Simulation summary

| Crystal | Space group | System | Method | Lowest optical phonon frequency at Γ (imaginary shown as negative) [cm^-1] |
|---|---|---|---|---|
| infinite-layer SrCuO2 | P4/mmm | +4.5% shear strain between [110] and [001] | HSE06 | 141.0 |
| rhombohedral magnesium telluride | R-3m | +1% uniaxial deformation along [11-20] | HSE06+D3 | 61.13 |